r2SCAN+rVV10 gives AuCuSr2Sb2 [P-6m2, no. 187] a nearest neighbours (Au–Sb) of 2.66 Å, a nearest neighbours (Cu–Sb) of 2.66 Å and a nearest neighbours (Sr–Cu) of 3.43 Å.
r²SCAN gives Ni4Mg2La3 [C2/m, no. 12] a nearest neighbours (Ni–Ni) of 2.48 Å, a nearest neighbours (Mg–Ni) of 2.58 Å and a nearest neighbours (La–Ni) of 2.92 Å.
r²SCAN predicts that MoNa2Te4O12 [C2/c, no. 15] has a nearest neighbours (Mo–O) of 1.74 Å, a nearest neighbours (Te–O) of 1.84 Å and a nearest neighbours (Na–O) of 2.34 Å.
r²SCAN predicts that K4U3O8(AsO4)2 [P21/c] has a nearest neighbours (As–O) of 1.65 Å, a nearest neighbours (U–O) of 1.82 Å and a nearest neighbours (K–O) of 2.58 Å.
r2SCAN+rVV10 gives Y5Sb4 [P63/mcm] a nearest neighbours (Y–Sb) of 3.00 Å and a nearest neighbours (Y–Y) of 3.23 Å.
r²SCAN gives Ba2CuPtO6 [P-3m1] a nearest neighbours (Cu–O) of 1.97 Å, a nearest neighbours (Pt–O) of 2.00 Å and a nearest neighbours (Ba–O) of 2.85 Å.
r2SCAN+U gives PuFeCsCl6 [C2, no. 5] a nearest neighbours (Fe–Cl) of 2.46 Å, a nearest neighbours (Pu–Cl) of 2.72 Å and a nearest neighbours (Cs–Cl) of 3.48 Å.
r2SCAN+rVV10 gives Sn2AcRbCl8 [P-1, no. 2] a nearest neighbours (Sn–Cl) of 2.53 Å, a nearest neighbours (Ac–Cl) of 2.87 Å and a nearest neighbours (Rb–Cl) of 3.24 Å.
r²SCAN gives RhZnF7 [Imma, no. 74] a nearest neighbours (Rh–F) of 1.81 Å and a nearest neighbours (Zn–F) of 1.89 Å.
r²SCAN gives Nb6MnAs2 [P-62m] a nearest neighbours (Nb–Mn) of 2.48 Å and a nearest neighbours (Nb–As) of 2.71 Å.
r²SCAN predicts that Ac5O10Se2Cl3 [C2/m, no. 12] has a nearest neighbours (Se–O) of 1.68 Å, a nearest neighbours (Ac–O) of 2.47 Å, a nearest neighbours (Cl–O) of 3.17 Å and a nearest neighbours (Ac–Cl) of 3.18 Å.
r2SCAN+rVV10 predicts that AgKRbSb [P2_1/m, no. 11] has a nearest neighbours (Ag–Sb) of 2.69 Å, a nearest neighbours (K–Sb) of 3.56 Å and a nearest neighbours (Rb–K) of 3.65 Å.
r²SCAN predicts that IrZnBa3O6 [C2/c, no. 15] has a nearest neighbours (Ir–O) of 2.00 Å, a nearest neighbours (Zn–O) of 2.04 Å and a nearest neighbours (Ba–O) of 2.58 Å.
r2SCAN+rVV10 predicts that UAuBa2S5 [Cmc2_1, no. 36] has a nearest neighbours (Au–S) of 2.39 Å, a nearest neighbours (U–S) of 2.59 Å and a nearest neighbours (Ba–S) of 3.04 Å.
r²SCAN gives Ni5CaSi2 [Immm, no. 71] a nearest neighbours (Ni–Si) of 2.22 Å and a nearest neighbours (Ca–Si) of 2.94 Å.
r²SCAN predicts that In2Ti3Sc3 [Pm, no. 6] has a nearest neighbours (Ti–Ti) of 2.93 Å, a nearest neighbours (Ti–In) of 2.95 Å and a nearest neighbours (Sc–In) of 2.96 Å.
r2SCAN+rVV10 predicts that Tl3Ce2VSe6 [C2/m] has a nearest neighbours (V–Se) of 2.67 Å, a nearest neighbours (Ce–Se) of 2.92 Å and a nearest neighbours (Tl–Se) of 3.23 Å.
r²SCAN gives Ga2CuRh4Co [P4/mmm, no. 123] a nearest neighbours (Co–Rh) of 2.57 Å, a nearest neighbours (Rh–Ga) of 2.57 Å and a nearest neighbours (Rh–Cu) of 2.58 Å.
r2SCAN+rVV10 gives SrCs2H4 [I4/mmm, no. 139] a nearest neighbours (Sr–H) of 2.39 Å and a nearest neighbours (Cs–H) of 3.04 Å.
r2SCAN+rVV10 gives UAg2Se3 [P2_1/m, no. 11] a nearest neighbours (Ag–Se) of 2.63 Å and a nearest neighbours (U–Se) of 2.79 Å.
r2SCAN+U gives SnMnCaO4 [Imma, no. 74] a nearest neighbours (Sn–O) of 2.04 Å, a nearest neighbours (Mn–O) of 2.19 Å and a nearest neighbours (Ca–O) of 2.20 Å.
r²SCAN predicts that Ca2PtCu3Al4 [P-4m2] has a nearest neighbours (Cu–Al) of 2.47 Å, a nearest neighbours (Pt–Al) of 2.47 Å and a nearest neighbours (Ca–Cu) of 3.17 Å.
r2SCAN+U predicts that NiMgBi2O6 [P2_1/c, no. 14] has a nearest neighbours (Ni–O) of 2.05 Å, a nearest neighbours (Mg–O) of 2.07 Å and a nearest neighbours (Bi–O) of 2.16 Å.
r²SCAN gives CsZnBe3F9 [P-6c2] a nearest neighbours (Be–F) of 1.53 Å, a nearest neighbours (Zn–F) of 2.02 Å and a nearest neighbours (Cs–F) of 2.98 Å.
r²SCAN gives Li2TaNbRu2Si2 [P-4m2] a nearest neighbours (Li–Nb) of 2.60 Å, a nearest neighbours (Li–Si) of 2.60 Å, a nearest neighbours (Ru–Si) of 2.60 Å and a nearest neighbours (Ta–Ru) of 2.60 Å.
r²SCAN gives Sr3Ag2Ga9 [Immm] a nearest neighbours (Ga–Ga) of 2.63 Å, a nearest neighbours (Ag–Ga) of 2.72 Å and a nearest neighbours (Sr–Ga) of 3.21 Å.
r²SCAN gives MgPd8As2 [Cm] a nearest neighbours (Pd–As) of 2.47 Å and a nearest neighbours (Mg–Pd) of 2.67 Å.
r²SCAN predicts that Zr3Rh2PdAl3 [P-62m] has a nearest neighbours (Pd–Al) of 2.55 Å, a nearest neighbours (Rh–Al) of 2.71 Å and a nearest neighbours (Zr–Rh) of 2.79 Å.
r²SCAN predicts that Ag2YTbSe4 [Cmm2, no. 35] has a nearest neighbours (Ag–Se) of 2.71 Å, a nearest neighbours (Tb–Se) of 2.86 Å and a nearest neighbours (Y–Se) of 2.86 Å.
r2SCAN+U predicts that CrGaCuO4 [C222_1, no. 20] has a nearest neighbours (Ga–O) of 1.84 Å, a nearest neighbours (Cu–O) of 1.95 Å and a nearest neighbours (Cr–O) of 1.96 Å.
r²SCAN gives Ni17Zr2 [R-3m, no. 166] a nearest neighbours (Ni–Ni) of 2.32 Å and a nearest neighbours (Zr–Ni) of 2.80 Å.
r2SCAN+rVV10 predicts that NpEr3K3S8 [R-3m, no. 166] has a nearest neighbours (Np–S) of 2.71 Å, a nearest neighbours (Er–S) of 2.72 Å and a nearest neighbours (K–S) of 3.17 Å.